Calculated properties

Formula  System  Method  Remark  Length of the new Si-H bond in the product [Å]
H-terminated Si(100)-(2×1), one H per dimer atom  etch step (*Ge)2(*GeH)SiH + H(g) → (*Ge)2SiH2 + *GeH• (H• breaking the Si-Ge dimer bond, from the Si side; Ge in place of three of the site's Si neighbours), cell area 1.18 nm²  r2SCAN+rVV10  -  1.49
(100)-(2×1) Si₀.₅Ge₀.₅ with one Cl on each dimer atom  etch step (*Ge)(*GeCl)(*Si)SiCl + H(g) → (*Ge)(*Si)SiHCl + *GeCl• (H• breaking the Si-Ge dimer bond, from the Si side), cell area 1.22 nm²  r2SCAN+rVV10  one random arrangement of the alloy  1.48